First-principles data

crystal  method  remark  energy of F in the substitutional position above its ground-state configuration there [eV]  energy penalty for interstitial occupancy by F relative to its most stable state there [eV]
F diffusion along the Σ13 (431)[-111] symmetric tilt grain boundary in bcc Mo  DFT (PBEsol)  the same calculation in r2SCAN missed its lab check  0.47  0.00